Relaxed structures from a DFT study of these cases:
- an O vacancy with added H near the interface of amorphous La2O3 on amorphous SiO2
- an O vacancy near the interface of amorphous La2O3 on amorphous SiO2

They can include metastable forms and reference structures, such as a clean host or a free molecule. Learned potentials proposed many of the starting structures, and made any amorphous part.

A periodic cell (HLa36O123Si35, charge -1), relaxed in r2SCAN:
195
Lattice="11 0 0 0 11 0 0 0 26.0342" pbc="T T T"
Si 1.368 3.894 0.045
La 4.883 10.427 0.114
O 5.722 8.07 0.27
O 0.959 8.195 0.366
La 1.33 0.875 0.477
O 7.402 10.831 0.596
O 9.969 0.426 0.811
La 8.725 2.991 0.779
O 2.729 3.336 0.808
O 0.121 3.303 0.89
La 10.332 6.426 0.908
O 2.99 10.456 1.114
La 2.826 6.998 1.387
O 6.104 3.234 1.508
O 8.784 4.961 2.181
La 7.257 8.953 2.447
O 5.361 10.528 2.444
O 9.515 8.246 2.534
O 0.93 6.081 2.571
La 6.444 5.31 2.736
O 8.604 2.039 2.838
O 1.302 0.974 2.912
O 4.088 5.67 2.906
La 10.055 0.04 3.293
La 2.663 3.766 3.325
La 6.358 1.506 3.409
O 2.773 8.276 3.373
La 3.085 10.61 3.524
O 6.385 7.466 3.988
O 4.074 2.176 4.077
La 0.202 7.56 4.191
La 9.558 3.878 4.278
O 7.916 10.245 4.318
O 6.934 4.073 4.506
O 0.419 9.837 4.819
O 0.939 3.616 4.877
La 4.026 7.101 4.944
O 10.067 1.597 5.042
O 3.533 4.866 5.554
O 10.016 5.819 5.59
O 6.391 1.466 5.724
La 1.182 1.464 5.865
O 1.825 7.317 6.019
La 7.401 8.555 6.039
La 5.303 3.468 6.133
O 2.973 10.725 6.052
La 8.473 1.014 6.551
La 1.415 5.11 6.733
O 5.244 8.193 6.823
La 1.309 9.348 7.073
O 8.807 3.207 7.433
O 10.672 0.138 7.649
O 7.331 10.27 7.604
O 1.465 2.813 7.744
La 8.814 5.668 7.733
O 8.976 7.988 7.679
La 4.837 10.517 7.746
O 6.268 5.001 7.985
O 4.989 2.041 8.248
O 10.923 5.299 8.577
O 2.834 9.604 8.665
O 2.893 5.447 8.809
La 7.01 3.029 9.132
La 4.786 6.871 9.051
La 9.321 9.804 9.139
La 10.547 2.901 9.213
La 3.168 3.025 9.356
O 8.782 1.351 9.818
O 5.237 9.188 9.799
O 8.641 4.548 10.045
La 1.143 6.135 10.434
O 0.101 8.555 10.478
O 1.152 3.711 10.73
O 2.608 1.223 10.789
La 2.789 9.812 10.935
O 6.099 6.578 11.081
O 3.161 7.31 11.114
O 8.511 9.798 11.339
O 6.631 2.86 11.441
O 4.112 3.894 11.527
La 6.341 8.906 11.722
La 8.467 1.188 12.1
La 7.94 5.301 12.058
Si 5.377 3.288 12.372
La 2.078 2.564 12.549
O 10.687 6.262 12.63
La 10.207 8.749 12.638
O 4.554 10.331 12.611
La 4.188 6.15 12.816
O 0.099 1.534 13.082
O 1.422 9.711 13.053
Si 5.573 0.488 13.189
O 4.736 1.986 13.152
O 8.814 3.378 13.23
O 5.893 4.518 13.284
O 1.934 5.02 13.283
O 8.163 7.538 13.365
Si 0.548 5.626 13.851
O 5.66 7.648 13.91
O 9.426 10.781 13.889
H 2.994 0.249 14.426
Si 10.529 0.821 14.428
Si 1.927 10.238 14.484
Si 7.111 7.722 14.597
Si 9.403 3.514 14.715
O 10.676 4.545 14.714
O 5.793 0.333 14.844
O 0.929 6.861 14.918
O 0.696 0.012 15.26
O 9.878 2.065 15.307
O 2.498 8.946 15.322
O 7.327 9.169 15.313
O 3.492 6.399 15.46
O 8.214 4.104 15.677
Si 2.199 7.424 15.742
O 7.403 6.619 15.765
Si 6.602 10.473 15.92
O 5.606 4.799 16.244
Si 7.212 5.152 16.386
Si 4.196 5.462 16.637
O 7.739 0.349 16.7
O 3.071 4.35 17.008
O 5.487 10.01 17.009
O 2.047 7.429 17.362
O 0.97 2.847 17.737
O 4.42 6.453 17.902
Si 8.258 1.11 18.009
O 7.594 5.14 17.982
O 9.871 1.296 18.088
O 7.55 2.559 18.18
Si 2.367 3.511 18.198
Si 3.257 7.453 18.452
O 3.422 2.359 18.606
Si 5.183 9.81 18.559
Si 10.736 2.501 18.737
O 3.861 8.908 18.716
O 9.754 3.788 18.903
Si 8.131 3.905 18.878
O 4.867 0.231 19.282
O 7.865 0.308 19.347
O 6.485 9.099 19.255
O 1.934 4.444 19.464
Si 3.785 1.308 19.778
O 2.713 6.898 19.843
Si 7.61 9.921 20.086
O 0.338 2.112 20.203
O 2.449 0.535 20.263
O 9.042 9.187 20.306
O 7.619 4.02 20.41
Si 2.466 5.491 20.573
O 4.407 2.19 20.993
Si 1.112 0.981 21.076
O 3.854 4.851 21.099
O 0.092 10.746 21.187
O 0.305 8.147 21.262
Si 10.266 9.38 21.373
O 6.901 10.267 21.49
O 1.473 5.876 21.808
Si 4.397 3.547 21.868
Si 7.452 3.784 21.991
Si 1.329 7.437 22.303
O 2.853 8.05 22.265
O 5.878 3.867 22.389
O 1.636 1.538 22.506
O 7.98 2.313 22.468
O 8.177 4.96 22.809
O 9.567 9.426 22.817
Si 6.298 10.11 22.943
O 4.749 9.669 23.059
O 3.49 3.329 23.192
Si 3.872 8.356 23.464
O 6.332 0.551 23.685
Si 2.45 2.176 23.762
O 4.91 7.18 23.828
O 0.829 7.745 23.805
O 7.162 9.025 23.771
Si 7.554 1.637 23.895
O 8.986 7.119 23.988
Si 8.746 8.696 23.974
Si 8.33 5.652 24.264
O 8.793 0.814 24.557
O 1.347 2.97 24.667
O 3.362 1.311 24.776
O 3.053 8.677 24.841
O 0.958 10.331 24.752
O 7.035 2.741 24.912
O 6.885 5.935 24.983
Si 1.343 8.822 24.979
O 9.248 4.889 25.298
Si 5.542 6.805 25.304
O 9.162 9.281 25.421
La 4.876 3.46 25.696
O 1.391 5.468 25.89
Si 8.832 10.823 25.893
O 4.572 5.741 26.027

A periodic cell (HLa36O123Si35, charge +1), relaxed in r2SCAN:
195
Lattice="11 0 0 0 11 0 0 0 26.0342" pbc="T T T"
O 4.521 5.795 0.003
La 4.88 10.465 0.025
Si 1.334 3.884 0.074
O 5.705 8.115 0.256
O 0.909 8.191 0.306
La 1.31 0.849 0.474
O 7.387 10.829 0.553
La 8.677 2.981 0.746
O 9.947 0.427 0.82
O 2.709 3.352 0.836
O 0.087 3.283 0.919
La 10.292 6.451 0.868
O 3.001 10.429 1.086
La 2.768 7.047 1.373
O 6.053 3.281 1.548
O 8.739 5 2.156
La 7.214 8.998 2.447
O 5.376 10.576 2.427
O 0.841 6.115 2.582
O 9.505 8.371 2.614
O 8.572 2.043 2.841
La 6.439 5.318 2.803
O 4.08 5.762 2.932
O 1.259 0.886 2.963
La 10.005 0.029 3.288
La 2.742 3.837 3.296
La 6.32 1.55 3.433
O 2.641 8.292 3.407
La 3.152 10.604 3.459
O 6.37 7.502 4.033
O 3.998 2.168 4.098
La 9.674 3.917 4.133
La 0.187 7.597 4.222
O 7.862 10.298 4.37
O 6.92 4.012 4.568
O 1.009 3.665 4.827
La 3.983 7.16 4.968
O 0.239 9.865 5.006
O 10.085 1.694 5.059
O 3.587 4.932 5.624
O 9.99 5.742 5.64
La 1.246 1.49 5.679
O 6.208 1.365 5.802
O 3.009 10.626 5.96
O 1.784 7.359 6.143
La 7.402 8.514 6.054
La 5.325 3.472 6.229
La 8.393 0.991 6.442
La 1.426 5.09 6.75
O 5.252 8.148 6.88
La 1.307 9.458 7.095
O 7.38 10.271 7.644
O 1.508 2.721 7.665
O 8.567 3.036 7.688
La 4.861 10.571 7.653
O 10.517 0.233 7.845
La 8.784 5.562 7.766
O 8.835 7.874 7.81
O 6.245 4.926 8.11
O 5.047 2.002 8.381
O 10.877 5.121 8.595
O 2.784 10.106 8.689
O 2.895 5.327 8.875
La 4.835 6.759 9.019
La 10.538 2.66 9.101
La 9.265 9.768 9.156
La 3.112 2.845 9.375
La 6.971 2.983 9.389
O 5.153 9.123 9.823
O 8.783 1.4 10.141
O 8.491 4.543 10.223
La 1.161 5.996 10.419
O 0.163 8.505 10.5
O 1.101 3.567 10.712
La 2.854 9.793 10.89
O 2.666 1.187 11.009
O 6.136 6.564 11.13
O 3.199 7.241 11.107
O 8.537 9.793 11.44
O 4.252 3.696 11.512
La 6.389 8.829 11.665
O 6.216 1.799 12.177
La 8.112 5.397 12.203
La 8.666 1.062 12.329
La 1.924 2.562 12.598
Si 5.27 3.132 12.615
La 10.341 8.699 12.649
O 4.817 10.505 12.551
La 4.275 6.122 12.742
O 10.651 6.198 12.656
O 0.024 1.355 13.083
O 1.982 5.057 13.109
O 1.559 9.686 13.09
O 8.864 3.325 13.244
O 6.081 4.362 13.19
Si 5.344 0.783 13.295
O 8.213 7.633 13.37
O 4.403 2.112 13.655
Si 0.615 5.572 13.806
O 5.705 7.678 13.865
O 9.565 10.582 14.115
H 3.255 0.038 14.514
O 6.419 0.466 14.481
Si 10.634 0.703 14.539
Si 2.083 10.151 14.533
O 10.864 4.367 14.616
Si 7.144 7.76 14.595
Si 9.506 3.447 14.717
O 0.986 6.762 14.9
O 0.934 0.062 15.293
O 9.948 1.991 15.32
O 3.572 6.299 15.371
O 2.553 8.826 15.356
O 7.324 9.163 15.393
O 8.379 4.139 15.673
O 7.451 6.597 15.687
Si 2.272 7.29 15.732
Si 6.794 10.602 15.844
O 5.719 4.723 16.133
Si 7.302 5.144 16.355
Si 4.302 5.37 16.555
O 7.902 0.394 16.715
O 5.466 10.442 16.766
O 3.179 4.258 16.909
O 2.148 7.244 17.346
O 0.985 2.934 17.725
O 4.562 6.372 17.799
O 7.643 5.187 17.948
Si 8.33 1.178 18.061
O 7.613 2.627 18.143
O 9.938 1.353 18.169
Si 2.408 3.566 18.157
Si 3.432 7.415 18.349
O 3.992 8.912 18.318
Si 5.213 9.956 18.295
O 3.397 2.4 18.659
Si 10.793 2.59 18.778
O 9.789 3.86 18.937
Si 8.168 3.968 18.881
O 6.573 9.255 18.881
O 4.813 0.237 19.199
O 2.014 4.643 19.309
O 7.856 0.425 19.404
Si 3.76 1.301 19.783
O 3.031 6.987 19.831
Si 7.589 9.944 19.956
O 0.44 2.231 20.228
O 9.037 9.245 20.199
O 2.431 0.517 20.271
O 7.611 4.079 20.392
Si 2.575 5.585 20.497
O 4.41 2.134 21.018
Si 1.113 1.02 21.087
O 3.855 4.795 21.076
O 0.343 8.263 21.164
O 0.008 10.855 21.157
Si 10.245 9.443 21.289
O 6.746 10.028 21.329
O 1.525 5.996 21.669
Si 4.398 3.51 21.868
Si 7.454 3.839 21.977
Si 1.347 7.534 22.211
O 2.867 8.153 22.23
O 5.88 3.842 22.378
O 1.647 1.525 22.531
O 8.057 2.408 22.476
O 9.537 9.398 22.732
O 8.125 5.049 22.792
Si 6.303 10.076 22.853
O 4.751 9.715 23.142
O 3.496 3.323 23.206
O 6.424 0.556 23.484
Si 3.863 8.386 23.461
O 0.817 7.788 23.718
O 7.169 9.025 23.722
Si 7.574 1.662 23.845
Si 2.452 2.176 23.781
O 4.891 7.198 23.817
Si 8.75 8.706 23.935
O 8.99 7.131 24.062
Si 8.292 5.674 24.273
O 8.809 0.873 24.562
O 1.346 2.961 24.697
O 0.95 10.352 24.738
O 3.37 1.319 24.805
O 3.023 8.671 24.834
O 6.963 2.687 24.905
Si 1.316 8.831 24.927
O 6.846 5.942 25.004
O 9.197 4.866 25.29
Si 5.511 6.838 25.304
O 9.181 9.324 25.364
La 4.855 3.516 25.687
O 1.338 5.462 25.927
Si 8.827 10.843 25.866

A periodic cell (HLa36O123Si35, net moment 1 μB), relaxed in r2SCAN:
195
Lattice="11 0 0 0 11 0 0 0 26.0342" pbc="T T T"
O 4.57 5.779 0.011
Si 1.356 3.893 0.055
La 4.876 10.459 0.068
O 5.726 8.11 0.256
O 0.933 8.194 0.331
La 1.318 0.868 0.481
O 7.398 10.827 0.567
O 9.962 0.425 0.82
La 8.698 2.991 0.762
O 2.722 3.353 0.824
O 0.107 3.29 0.893
La 10.306 6.445 0.887
O 2.989 10.445 1.101
La 2.792 7.021 1.383
O 6.09 3.264 1.525
O 8.754 4.982 2.168
La 7.221 8.978 2.442
O 5.359 10.561 2.428
O 0.879 6.096 2.573
O 9.491 8.293 2.555
O 8.579 2.043 2.834
La 6.429 5.317 2.777
O 1.275 0.933 2.938
O 4.068 5.708 2.924
La 10.02 0.035 3.287
La 2.676 3.8 3.317
La 6.328 1.529 3.418
O 2.692 8.284 3.389
La 3.109 10.613 3.492
O 6.347 7.489 4.01
O 4.032 2.182 4.073
La 9.593 3.899 4.206
La 0.166 7.569 4.205
O 7.872 10.281 4.331
O 6.93 4.048 4.545
O 0.948 3.637 4.864
O 0.297 9.835 4.904
O 10.063 1.641 5.039
La 3.964 7.12 4.961
O 3.523 4.89 5.595
O 9.983 5.776 5.626
O 6.263 1.41 5.758
La 1.187 1.485 5.794
La 7.339 8.544 6.045
O 2.949 10.7 5.998
O 1.764 7.337 6.079
La 5.289 3.469 6.181
La 8.413 0.994 6.474
La 1.372 5.104 6.752
O 5.188 8.173 6.859
La 1.246 9.403 7.084
O 8.668 3.091 7.572
O 7.291 10.294 7.628
O 10.516 0.11 7.724
O 1.432 2.765 7.736
O 8.775 7.907 7.747
La 4.793 10.568 7.682
La 8.744 5.591 7.759
O 6.2 4.945 8.069
O 4.943 2.015 8.287
O 10.853 5.216 8.598
O 2.747 9.875 8.681
O 2.856 5.42 8.839
La 4.777 6.822 9.032
La 9.185 9.779 9.149
La 10.499 2.803 9.211
La 6.947 2.944 9.267
La 3.113 2.985 9.376
O 5.144 9.195 9.837
O 8.777 1.351 10.033
O 8.526 4.498 10.132
La 1.107 6.11 10.427
O 10.916 8.426 10.42
O 1.097 3.687 10.731
O 2.597 1.242 10.906
La 2.869 9.863 10.91
O 6.079 6.581 11.111
O 3.16 7.304 11.104
O 8.377 9.829 11.425
O 6.45 2.415 11.594
O 4.1 3.796 11.563
La 6.282 8.863 11.736
La 7.971 5.326 12.117
La 8.433 1.139 12.24
Si 5.32 3.178 12.455
La 1.942 2.604 12.569
La 10.144 8.692 12.582
O 4.743 10.541 12.581
O 10.657 6.253 12.678
La 4.208 6.114 12.766
O 10.902 1.533 12.916
O 1.453 9.631 12.942
O 5.945 4.456 13.216
O 1.959 5.064 13.166
O 8.765 3.369 13.269
O 8.121 7.544 13.347
O 4.573 2.089 13.47
Si 0.589 5.6 13.833
Si 4.824 0.503 13.855
O 5.644 7.705 13.94
O 9.538 10.695 14.002
Si 10.602 0.841 14.361
O 6.338 0.392 14.545
Si 1.322 9.69 14.537
O 10.797 4.417 14.624
Si 7.107 7.723 14.611
Si 9.458 3.486 14.709
H 3.802 0.22 14.87
O 1.006 0.242 15.026
O 1 6.709 14.992
O 9.954 2.039 15.284
O 2.539 8.837 15.258
O 3.599 6.321 15.419
O 7.409 9.128 15.382
O 8.355 4.123 15.727
O 7.416 6.586 15.731
Si 2.291 7.301 15.749
Si 6.841 10.546 15.863
O 5.71 4.7 16.209
Si 7.29 5.133 16.396
Si 4.307 5.381 16.597
O 7.948 0.364 16.713
O 5.548 10.332 16.829
O 3.167 4.285 16.945
O 2.174 7.327 17.364
O 1.01 2.916 17.743
O 4.559 6.38 17.85
O 7.651 5.174 17.989
Si 8.367 1.155 18.052
O 9.973 1.335 18.163
O 7.642 2.599 18.152
Si 2.423 3.558 18.182
Si 3.437 7.429 18.393
O 4.015 8.917 18.43
Si 5.262 9.924 18.363
O 3.435 2.398 18.66
Si 10.815 2.57 18.786
Si 8.187 3.942 18.893
O 9.809 3.837 18.955
O 6.6 9.209 18.979
O 4.875 0.247 19.215
O 7.904 0.396 19.396
O 2.017 4.604 19.36
Si 3.807 1.304 19.785
O 2.991 6.974 19.854
Si 7.633 9.939 20
O 0.458 2.201 20.236
O 9.072 9.225 20.239
O 2.478 0.515 20.268
O 7.629 4.041 20.405
Si 2.581 5.566 20.529
O 4.447 2.144 21.02
Si 1.155 1.001 21.087
O 3.89 4.806 21.086
O 0.354 8.221 21.201
O 0.071 10.818 21.158
Si 10.282 9.425 21.322
O 6.808 10.096 21.374
O 1.545 5.963 21.72
Si 4.428 3.516 21.875
Si 7.478 3.816 21.99
O 2.879 8.135 22.249
Si 1.364 7.505 22.251
O 5.906 3.846 22.395
O 1.684 1.511 22.529
O 8.062 2.373 22.479
O 8.168 5.022 22.793
O 9.573 9.423 22.764
Si 6.32 10.087 22.884
O 4.768 9.703 23.124
O 3.517 3.322 23.202
O 6.412 0.557 23.544
Si 3.881 8.383 23.473
O 7.19 9.023 23.73
Si 2.478 2.173 23.781
O 4.904 7.191 23.825
O 0.841 7.775 23.753
Si 7.587 1.653 23.866
Si 8.772 8.707 23.946
O 9.019 7.132 24.019
Si 8.327 5.676 24.264
O 8.819 0.849 24.563
O 1.366 2.966 24.678
O 0.964 10.348 24.743
O 3.392 1.319 24.806
O 3.047 8.679 24.846
O 7.001 2.707 24.907
O 6.883 5.96 24.985
Si 1.338 8.833 24.953
O 9.228 4.88 25.29
Si 5.541 6.833 25.306
O 9.187 9.308 25.384
La 4.873 3.496 25.7
O 1.367 5.468 25.903
Si 8.836 10.834 25.88

A periodic cell (HLa36O123Si35, net moment 1 μB), relaxed in r2SCAN:
195
Lattice="11 0 0 0 11 0 0 0 26.0342" pbc="T T T"
O 4.532 5.786 0.011
Si 1.347 3.898 0.092
La 4.888 10.457 0.06
O 5.717 8.101 0.276
O 0.888 8.198 0.337
La 1.317 0.856 0.482
O 7.388 10.839 0.56
O 9.945 0.457 0.815
La 8.688 2.99 0.784
O 0.094 3.296 0.924
O 2.714 3.358 0.855
La 10.299 6.439 0.929
O 2.998 10.416 1.085
La 2.776 7.062 1.385
O 6.053 3.279 1.551
O 8.747 4.983 2.191
O 5.367 10.579 2.434
La 7.229 9.011 2.475
O 0.864 6.102 2.616
O 9.519 8.348 2.631
La 6.417 5.346 2.791
O 1.237 0.862 2.914
O 8.546 2.023 2.855
O 4.073 5.782 2.92
La 10.019 0.021 3.28
La 2.703 3.879 3.325
La 6.291 1.58 3.433
O 2.628 8.299 3.398
La 3.131 10.607 3.471
O 6.365 7.512 4.015
O 3.92 2.158 4.133
La 9.611 3.921 4.226
La 0.2 7.583 4.27
O 7.889 10.276 4.383
O 6.864 4.016 4.52
O 0.978 3.655 4.859
O 10.105 1.663 5.005
La 3.981 7.223 4.984
O 0.315 9.883 5.033
O 3.578 4.971 5.571
O 9.975 5.805 5.605
La 1.227 1.498 5.71
O 6.237 1.414 5.769
O 3.158 10.38 5.919
La 7.427 8.475 6.066
La 5.275 3.497 6.224
O 1.798 7.39 6.191
La 8.403 0.992 6.4
La 1.493 5.074 6.804
O 5.281 8.11 6.88
La 1.372 9.519 7.084
O 8.726 3.099 7.498
O 1.542 2.706 7.641
O 7.371 10.265 7.597
La 4.897 10.538 7.649
O 10.596 0.334 7.707
La 8.845 5.598 7.796
O 8.928 7.923 7.769
O 6.3 4.968 7.971
O 5.046 2.004 8.306
O 10.951 5.083 8.615
O 2.716 10.784 8.685
O 2.911 5.298 8.802
La 10.534 2.631 9.037
La 4.801 6.654 8.984
La 9.342 9.85 9.085
La 6.999 2.999 9.236
La 3.058 2.277 9.429
O 4.901 9.108 9.739
O 8.757 1.316 9.961
O 8.555 4.589 10.083
O 0.273 8.887 10.36
La 1.294 5.677 10.465
O 1.176 3.315 10.705
La 2.545 9.677 10.748
O 6.064 6.52 11.044
O 3.086 7.191 11.052
O 2.798 0.94 11.333
O 8.492 9.674 11.258
La 6.338 8.826 11.518
O 6.578 2.768 11.556
O 4.042 3.763 11.562
La 7.961 5.269 12.105
La 8.35 1.077 12.176
O 6.095 0.06 12.36
Si 5.332 3.296 12.433
La 10.204 8.704 12.546
O 10.594 6.222 12.642
La 2.023 2.499 12.723
La 4.178 6.169 12.771
O 1.432 9.517 13.046
O 0.027 1.388 13.058
O 1.884 5.034 13.109
O 8.808 3.287 13.21
O 5.862 4.582 13.26
O 8.105 7.591 13.302
O 4.751 2.121 13.464
Si 5.323 0.584 13.672
Si 0.524 5.576 13.805
O 5.605 7.848 13.781
O 9.397 10.628 13.916
H 3 0.075 14.339
Si 10.488 0.701 14.422
Si 7.048 7.79 14.523
Si 1.889 10.096 14.469
O 10.766 4.377 14.622
Si 9.426 3.423 14.68
O 6.484 0.676 14.85
O 0.938 6.734 14.928
O 0.689 10.916 15.234
O 9.846 1.962 15.295
O 2.484 8.842 15.336
O 3.531 6.323 15.398
O 7.309 9.163 15.364
O 8.29 4.14 15.617
O 7.274 6.596 15.624
Si 2.214 7.307 15.737
Si 6.86 10.572 15.982
O 5.644 4.685 16.188
Si 7.226 5.14 16.31
Si 4.245 5.374 16.573
O 8.021 0.191 16.924
O 3.107 4.272 16.919
O 5.516 10.364 16.88
O 2.107 7.293 17.357
O 0.987 2.887 17.78
O 4.498 6.365 17.83
O 7.625 5.161 17.904
Si 8.366 1.127 18.182
O 7.646 2.58 18.151
Si 2.398 3.554 18.184
O 9.966 1.318 18.306
Si 3.381 7.421 18.374
O 3.978 8.902 18.418
Si 5.218 9.924 18.396
O 3.428 2.412 18.668
Si 10.795 2.596 18.845
O 9.788 3.87 18.93
Si 8.163 3.959 18.851
O 6.573 9.234 19.003
O 4.81 0.226 19.272
O 1.992 4.615 19.349
O 7.843 0.452 19.554
Si 3.76 1.315 19.807
O 2.951 6.984 19.846
Si 7.591 9.948 20.05
O 2.41 0.555 20.277
O 0.429 2.283 20.314
O 9.046 9.252 20.251
O 7.618 4.08 20.375
Si 2.54 5.579 20.524
O 4.398 2.156 21.042
Si 1.111 1.047 21.128
O 3.84 4.82 21.099
O 0.348 8.28 21.206
O 0.013 10.875 21.202
Si 10.252 9.461 21.338
O 6.749 10.007 21.42
O 1.497 5.988 21.706
Si 4.401 3.536 21.882
Si 7.463 3.843 21.964
Si 1.34 7.529 22.248
O 2.866 8.137 22.265
O 5.888 3.875 22.364
O 8.038 2.4 22.468
O 1.673 1.527 22.567
O 8.149 5.036 22.797
O 9.53 9.418 22.774
Si 6.286 10.088 22.93
O 3.514 3.344 23.229
O 4.734 9.718 23.205
O 6.393 0.582 23.53
Si 3.857 8.375 23.5
Si 2.473 2.195 23.808
O 4.902 7.196 23.833
O 0.807 7.778 23.75
O 7.163 9.055 23.808
Si 7.571 1.675 23.856
Si 8.747 8.716 23.975
O 8.976 7.139 24.052
Si 8.304 5.671 24.279
O 8.802 0.86 24.549
O 1.362 2.983 24.708
O 0.963 10.345 24.743
O 3.389 1.339 24.829
O 6.991 2.719 24.913
O 3.012 8.634 24.872
O 6.853 5.933 25.003
Si 1.307 8.823 24.958
O 9.212 4.882 25.306
Si 5.523 6.829 25.32
O 9.196 9.326 25.4
La 4.861 3.51 25.706
O 1.352 5.476 25.946
Si 8.826 10.854 25.873

A periodic cell (HLa36O123Si35, charge -1), relaxed in r2SCAN:
195
Lattice="11 0 0 0 11 0 0 0 26.0342" pbc="T T T"
Si 1.366 3.888 0.05
La 4.886 10.431 0.099
O 5.707 8.076 0.266
O 0.932 8.189 0.359
La 1.33 0.868 0.487
O 7.4 10.823 0.571
O 9.963 0.424 0.809
La 8.714 2.982 0.772
O 2.725 3.334 0.82
O 0.112 3.297 0.886
La 10.324 6.414 0.903
O 2.997 10.445 1.112
La 2.818 7.012 1.387
O 6.108 3.25 1.509
O 8.786 4.951 2.181
O 5.37 10.541 2.443
O 9.501 8.23 2.533
La 7.249 8.965 2.469
O 0.926 6.077 2.57
La 6.452 5.322 2.748
O 8.597 2.031 2.836
O 1.29 0.942 2.915
O 4.093 5.686 2.908
La 10.051 0.032 3.291
La 2.679 3.784 3.334
La 6.344 1.53 3.409
O 2.772 8.278 3.376
La 3.103 10.61 3.519
O 6.389 7.472 4.008
O 4.054 2.16 4.07
La 0.182 7.535 4.197
La 9.568 3.873 4.269
O 7.924 10.23 4.354
O 6.932 4.072 4.508
O 0.377 9.811 4.837
O 0.952 3.622 4.882
O 10.078 1.598 5.035
La 4.027 7.11 4.951
O 3.556 4.872 5.566
O 9.997 5.805 5.599
O 6.391 1.476 5.717
La 1.196 1.461 5.853
O 1.82 7.303 6.024
O 2.972 10.693 6.039
La 7.421 8.533 6.074
La 5.323 3.475 6.171
La 8.464 0.996 6.525
La 1.438 5.093 6.756
O 5.261 8.174 6.845
La 1.293 9.343 7.049
O 8.8 3.166 7.467
O 7.352 10.262 7.633
O 10.683 0.179 7.667
O 1.499 2.787 7.739
O 9.007 7.975 7.728
La 8.823 5.639 7.766
La 4.835 10.477 7.791
O 6.284 4.962 8.003
O 5.011 2.013 8.269
O 10.938 5.266 8.593
O 2.8 9.63 8.659
O 2.9 5.383 8.834
La 4.795 6.812 9.074
La 10.557 2.833 9.196
La 7.023 2.986 9.188
La 9.358 9.823 9.156
La 3.177 2.954 9.384
O 5.198 9.121 9.807
O 8.823 1.326 9.887
O 8.644 4.539 10.057
La 1.166 6.034 10.468
O 0.273 8.671 10.548
O 1.151 3.648 10.738
O 2.599 1.154 10.822
La 2.585 9.728 10.899
O 6.089 6.533 11.087
O 3.134 7.281 11.115
O 8.581 9.674 11.333
O 6.645 2.949 11.503
O 4.105 3.894 11.536
La 6.381 8.893 11.687
O 6.314 0.262 12.105
La 7.931 5.266 12.078
La 8.401 1.153 12.163
Si 5.359 3.308 12.416
La 2.088 2.528 12.582
O 10.673 6.244 12.649
La 10.228 8.733 12.691
La 4.188 6.163 12.83
O 1.438 9.719 13.15
O 0.17 1.489 13.214
O 4.687 2.03 13.208
O 8.843 3.35 13.244
Si 5.131 0.358 13.262
O 5.852 4.542 13.341
O 1.93 5.014 13.257
O 8.157 7.535 13.381
Si 0.551 5.602 13.857
O 5.651 7.726 13.882
O 9.392 10.773 13.91
Si 10.497 0.784 14.507
Si 7.095 7.744 14.597
Si 1.871 10.225 14.613
H 2.886 0.292 14.655
O 6.136 0.453 14.66
Si 9.416 3.494 14.733
O 10.707 4.506 14.728
O 0.938 6.834 14.927
O 9.842 2.045 15.36
O 2.48 8.926 15.41
O 7.339 9.161 15.359
O 0.578 10.902 15.381
O 3.512 6.391 15.457
O 8.231 4.128 15.67
O 7.34 6.618 15.752
Si 2.2 7.386 15.77
Si 6.685 10.546 15.859
O 5.613 4.747 16.245
Si 7.207 5.15 16.379
Si 4.21 5.428 16.622
O 7.809 0.327 16.753
O 5.437 10.214 16.863
O 3.069 4.324 16.962
O 2.057 7.339 17.391
O 0.96 2.876 17.752
O 4.448 6.404 17.895
O 7.602 5.162 17.971
Si 8.279 1.131 18.054
O 9.89 1.308 18.163
O 7.571 2.585 18.163
Si 2.361 3.545 18.188
Si 3.31 7.439 18.431
Si 5.187 9.882 18.407
O 3.91 8.914 18.549
O 3.404 2.397 18.633
Si 10.746 2.535 18.776
O 9.758 3.818 18.93
Si 8.134 3.932 18.874
O 6.529 9.181 19.039
O 4.839 0.242 19.229
O 7.848 0.385 19.42
O 1.947 4.544 19.408
Si 3.772 1.311 19.769
O 2.838 6.952 19.874
Si 7.587 9.927 20.019
O 0.376 2.172 20.238
O 9.032 9.212 20.246
O 2.437 0.533 20.255
O 7.6 4.044 20.399
Si 2.5 5.535 20.557
O 4.409 2.163 20.998
Si 1.113 0.993 21.082
O 3.845 4.822 21.097
O 0.304 8.188 21.231
O 0.057 10.785 21.164
Si 10.244 9.406 21.329
O 6.796 10.097 21.412
O 1.485 5.925 21.772
Si 4.397 3.525 21.867
Si 7.451 3.802 21.98
Si 1.32 7.478 22.281
O 2.84 8.102 22.27
O 5.878 3.852 22.384
O 1.65 1.51 22.522
O 8.019 2.349 22.462
O 8.157 4.992 22.795
O 9.53 9.426 22.769
Si 6.287 10.082 22.91
O 4.734 9.689 23.124
O 3.496 3.312 23.196
Si 3.854 8.366 23.481
O 6.375 0.553 23.576
Si 2.459 2.16 23.773
O 4.893 7.183 23.822
O 0.805 7.764 23.783
O 7.157 9.025 23.768
Si 7.568 1.642 23.865
O 8.986 7.125 23.992
Si 8.743 8.701 23.954
Si 8.317 5.663 24.259
O 8.803 0.829 24.549
O 1.357 2.958 24.674
O 3.377 1.304 24.791
O 0.958 10.335 24.754
O 7.011 2.713 24.9
O 3.031 8.654 24.86
O 6.872 5.944 24.979
Si 1.323 8.82 24.977
O 9.226 4.883 25.288
Si 5.527 6.811 25.3
O 9.179 9.295 25.389
La 4.872 3.468 25.698
O 1.385 5.461 25.889
Si 8.835 10.826 25.877
O 4.557 5.747 26.021
